Computed values

- gas-phase dissociative ionization e⁻ + SnCl2(PMe3) → SnCl2 + PMe3⁺ + 2 e⁻: PBE0-D3(BJ)//ωB97X-D3(BJ) (remark: not checked against measurements) thermodynamic threshold (T = 0 K) 8.79 eV
- dissociative ionization of gas-phase MoCl₂(CO) by electron impact to give MoCl(CO)⁺ + Cl + 2e⁻: B2GP-PLYP-D3(BJ)//ωB97X-D3(BJ) (remark: not checked against measurements; a ground state's spin is unsure) thermodynamic threshold (T = 0 K) 11.53 eV
- neutral loss of CO on electron ionization of gaseous MoBr(CO)₂ (products: MoBr(CO)⁺ + CO + 2 e⁻): CCSD(T)//ωB97X-D3(BJ) (remark: not checked against measurements; a ground state's spin is unsure) thermodynamic threshold (T = 0 K) 9.22 eV
- the gas-phase dissociative ionization e⁻ + GaBr3(CO) → GaBr2(CO) + Br⁺ + 2 e⁻: CCSD(T)//ωB97X-D3(BJ) (remark: not checked against measurements) thermodynamic threshold (T = 0 K) 15.31 eV
- the gas-phase dissociative ionization e⁻ + EtPO3H2 → PO(OH)2 + C2H5⁺ + 2 e⁻, parent molecule: ethylphosphonic acid: PBE0-D3(BJ)//ωB97X-D3(BJ) (remark: not checked against measurements) thermodynamic threshold (T = 0 K) 11.89 eV
- gas-phase dissociative ionization e⁻ + SiMe(NC4H8) → Si(NC4H8) + CH3⁺ + 2 e⁻, ligand: pyrrolidino: PBE0-D3(BJ)//ωB97X-D3(BJ) (remark: not checked against measurements) thermodynamic threshold (T = 0 K) 12.99 eV
- gas-phase dissociative ionization e⁻ + SnH2Ph → SnH2⁺ (as loosely held pieces) + Ph + 2 e⁻: ωB97M-V//ωB97X-D3(BJ) (remark: not checked against measurements) thermodynamic threshold (T = 0 K) 9.88 eV
- gas-phase dissociative electron attachment e⁻ + SnMe3(SiH3) → SnMe2(SiH3)⁻ + CH3: ωB97M-V//ωB97X-D3(BJ) (remark: not checked against measurements) thermodynamic threshold (T = 0 K) 1.00 eV
- gas-phase ion-pair formation e⁻ + CoMe(CO)4 → CoMe(CO)3⁻ + CO⁺ + e⁻: B2GP-PLYP-D3(BJ)//ωB97X-D3(BJ) (remark: not checked against measurements; the double hybrid and the other functionals disagree; spin-contaminated) thermodynamic threshold (T = 0 K) 15.40 eV
- CH₂F + I⁺ + 2e⁻ channel in the electron ionization of gas-phase CH₂FI: PBE0-D3(BJ)//ωB97X-D3(BJ) thermodynamic threshold (T = 0 K) 12.61 eV
- neutral loss of CO on electron ionization of gaseous Fe(CO)₄(NH₃) (products: Fe(CO)₃(NH₃)⁺ + CO + 2 e⁻): PBE0-D3(BJ)//ωB97X-D3(BJ) (remark: not checked against measurements; the double hybrid and the other functionals disagree; a ground state's spin is unsure) thermodynamic threshold (T = 0 K) 7.59 eV
- gas-phase dissociative ionization e⁻ + SiMe3(NHSiMe3) → SiMe2(NHSiMe3)⁺ + CH3 + 2 e⁻: PBE0-D3(BJ)//ωB97X-D3(BJ) (remark: not checked against measurements) thermodynamic threshold (T = 0 K) 9.23 eV
- the gas-phase dissociative electron attachment e⁻ + Si(NMe2) → Si⁻ + NMe2: B2GP-PLYP-D3(BJ)//ωB97X-D3(BJ) (remark: not checked against measurements) thermodynamic threshold (T = 0 K) 2.68 eV
- gas-phase ion-pair formation e⁻ + AlMe2(SiMe3) → AlMe(SiMe3)⁺ + CH3⁻ + e⁻: CCSD(T)//ωB97X-D3(BJ) (remark: not checked against measurements) thermodynamic threshold (T = 0 K) 9.08 eV
- the gas-phase dissociative electron attachment e⁻ + GeCl(OEt) → GeCl⁻ + OEt: CCSD(T)//ωB97X-D3(BJ) (remark: not checked against measurements; a structure keeps a stray imaginary mode) thermodynamic threshold (T = 0 K) 2.72 eV
- dissociation of an isolated SiHClI₂ molecule into SiClI₂ and H⁻ upon capture of a free electron: PBE0-D3(BJ)//ωB97X-D3(BJ) (remark: not checked against measurements) thermodynamic threshold (T = 0 K) 2.84 eV